Crystal	System	Functional	Remark	Base-10 logarithm of the forward reaction rate constant in s⁻¹ at 200 °C	Base-10 logarithm of the forward reaction rate constant in s⁻¹ at 300 °C	Base-10 logarithm of the forward reaction rate constant in s⁻¹ at 400 °C	Base-10 logarithm of the per-site reverse rate constant in s⁻¹ at 300 °C and unit coverages
surface reaction CHC(C)O_ads → CC(C)O_ads + H_ads on single-crystal Mo(111)	-	harmonic transition-state theory on r²SCAN+rVV10//rev-vdW-DF2	the same calculation in rev-vdW-DF2 missed its lab check on barriers	0.8	3.0	4.5	4.6
reaction RuO(PhEt)* → Ru(PhEt)* + O* on Ru(10-11)	PhEt: ethylbenzene	harmonic transition-state theory on r²SCAN+rVV10//rev-vdW-DF2	the same calculation in rev-vdW-DF2 missed its lab check on barriers	7.9	8.9	9.6	8.5